DFT results

We ran r2SCAN+rVV10 on C₁₅H₂₀O₂ in Cc and found that its E_hull is 126 meV/atom, its E_coh per atom is 4.73 eV per atom and its ρ is 1.19 g/cm3.
We ran HSE06 on V₂Te₃ in C2/m and found that its calculated minimum direct band gap is 0.88 eV.
When LaMgAu₂Ga in I-4m2 is calculated with r²SCAN, the Ga 4s PDOS per atom integrated over occupied states is 1.5, the occupied Ga 4s band centre relative to EF is -6.33 eV, the Ga 4p PDOS per atom integrated over occupied states is 2.7 and the occupied Ga 4p band centre relative to EF is -2.91 eV.
When RbNpSn₂Br₈ in P2/m is calculated with r2SCAN+U, the Np-projected spin moment magnitude from a calculation with spin-orbit coupling is 3.65 Bohr magnetons and the net spin magnetic moment including spin–orbit interaction is 3.88 μB per formula unit.
When BaSr2CoF8 in P2/m is calculated with r2SCAN+U, the Pugh's ductility index (B/G) is 2.55, the longitudinal sound velocity is 4.86 km s⁻¹, the transverse acoustic velocity is 2.46 km s⁻¹, the mean acoustic wave velocity is 2.76 km s⁻¹, the characteristic Debye temperature Θ is 329 K and the κL,min is 0.87 W/(m·K).
When NbPtZn in P6₃/mmc is calculated with r²SCAN, the bare Drude plasma energy is 5.03 eV, the smallest eigenvalue of the unscreened plasma frequency tensor is 3.71 eV, the lowest bulk plasmon energy is 14.90 eV, the negative of the ratio of the real to the imaginary part of the permittivity at 633 nm is 0.24, the percentage of solar radiation absorbed by an opaque slab is 37 % and the daylight transmittance of a 10 nm film is 13 %.
When Sr₆ZnIn₅ in Cmmm is calculated with r²SCAN, the reflectance (λ = 450 nm) is 62 %, the reflectance (λ = 550 nm) is 58 %, the reflectance (λ = 633 nm) is 60 % and the reflectance (λ = 650 nm) is 61 %.
We ran r2SCAN+rVV10 on CuNiS4 in C2/c and found that its μ_0M_s is 0.095 T and its spin polarisation at the Fermi level is 17 %.
We ran r²SCAN on HfZr₂Ni₃PdAs₄ in Pm and found that its plasma energy is 1.00 eV, its Fermi velocity vF (rms) is 2.09 ×10⁵ m/s, its ρ0 × λ is 112 ×10⁻¹⁶ Ω m², its smallest principal plasma frequency is 0.74 eV, its ωp,max is 1.13 eV and its ρ0λ along the best axis is 80.1 ×10⁻¹⁶ Ω m².
We ran HSE06 on Rb₂Fe₂O(AsO₄)₂ in Pnma and found that its calculated minimum direct band gap is 2.97 eV.
We ran r²SCAN on Fe3CuSb12 in R-3 and found that its volume dependence of the magnetic moment, ∂ln m/∂ln V is 4.27 and its bulk modulus B is 79.7 GPa.
We ran r2SCAN+rVV10 on RbCmSe₄ in P4/nbm and found that its E_f is -1.3 eV per atom.
We ran r²SCAN on Y4Fe3C5 in C2/m and found that its Bader partial charge averaged over Y sites is 1.73 e, its Bader partial charge averaged over Fe sites is -0.15 e and its Bader partial charge averaged over C sites is -1.30 e.
When LaNiRhGe₂ in I-4m2 is calculated with r²SCAN, the average Bader volume per La atom is 21.1 Å3, the average Bader volume per Ni atom is 14.2 Å3, the average Bader volume per Rh atom is 19.2 Å3 and the average Bader volume per Ge atom is 18.2 Å3.
We ran r²SCAN on SrCu₂S₂ in Fddd and found that its E_f is -1.0 eV per atom.
We ran r²SCAN on Ca5Al2Sb in I4/mcm and found that its DOS(EF) is 0.51 per eV per atom.
We ran r²SCAN on Tl₆TeO₆ in R-3 and found that its calculated Eg^dir (with SOC) is 2.06 eV.
We ran r²SCAN on La2Co5Zn5 in Pmmm and found that its total magnetic moment per atom is 0.0 μB per atom.
When CaMgVF₆ in P-31c is calculated with r2SCAN+U, the electron eff. mass (ab plane) is 0.56 mₑ and the effective mass of electrons along the crystallographic c axis is 0.58 mₑ.
We ran r2SCAN+rVV10 on CsK₄AgP₂ in P6₃/mmc and found that its P 3p PDOS per atom integrated over occupied states is 4.7 and its band center ε_3p − E_VBM of occupied P states is -0.71 eV.
When Hf₃Ti₂Sn₃ in P6₃/mcm is calculated with r²SCAN, the DOS(EF) is 0.52 per eV per atom.
We ran r²SCAN on La₃MgPd₂ in P4/mmm and found that its Pd NQCC (absolute value) is 14.7 MHz and its frequency of the uppermost Pd NQR line is 4.40 MHz.
We ran r²SCAN on Ni₂PtGe in P4/mmm and found that its K0 is 220 GPa.
We ran r2SCAN+rVV10 on InSb₃F₁₈ in P-3c1 and found that its Sb 5p PDOS per atom integrated over occupied states is 0.8, its band center ε_5p − E_VBM of occupied Sb states is -3.49 eV, its F 2p PDOS per atom integrated over occupied states is 5.5 and its band center ε_2p − E_VBM of occupied F states is -1.61 eV.
We ran r²SCAN on WSb2O6 in P-1 and found that its elastic stiffness C11 is 97.7 GPa, its elastic stiffness C12 is 39.1 GPa, its elastic stiffness C13 is 21.9 GPa, its elastic stiffness C22 is 93.0 GPa, its elastic stiffness C23 is 27.5 GPa and its elastic stiffness C33 is 126 GPa.
We ran HSE06 on CsFeCr₂O₈ in C2/m and found that its calculated minimum direct band gap is 3.14 eV.
When Cs₂RbAlSb₂ in Ibam is calculated with r2SCAN+rVV10, the shear modulus of elasticity is 7.7 GPa, the E-modulus is 19.5 GPa, the Poisson ratio (ν) is 0.27, the ρ is 4.11 g/cm3, the bulk modulus B is 13.5 GPa and the universal anisotropy index A^U is 1.1.
We ran r²SCAN on LaAl₃Ge₃ in R-3 and found that its reflectance (λ = 450 nm) is 52 %, its reflectance (λ = 550 nm) is 45 %, its reflectance (λ = 633 nm) is 45 % and its reflectance (λ = 650 nm) is 45 %.
When NiMnV₂O₇ in C2 is calculated with r2SCAN+U, the E_f is -2.1 eV per atom.
When LaZn₁₃ in Fm-3c is calculated with r²SCAN, the reflectance (λ = 450 nm) is 68 %, the reflectance (λ = 550 nm) is 67 %, the reflectance (λ = 633 nm) is 65 % and the reflectance (λ = 650 nm) is 64 %.
When YAgSi₂ in Cmcm is calculated with r²SCAN, the DOS(EF) is 0.23 per eV per atom.
We ran r²SCAN on YCr₂Al₂₀ in Fd-3m and found that its calculated band gap Eg is 0.0 eV.